amorphous InGaZnO$_4$ with a low mass density of 4.75 g cm⁻³, Zn atom (bonded to 4 O at 1.98 to 2.10 Å), non-defective cell, melt-quench realization 7 by HSE06 on r2SCAN geometries (remark: such values missed their lab check; a learned potential made the glass) => electric quadrupole interaction constant C_Q(⁶⁷Zn) 13.8 MHz